Computed values

We ran hybrid DFT (HSE06) on ordered Sr2Al0.5Ga2.5 in Amm2, No. 38 and found that its ΔEf is -0.44 eV per atom.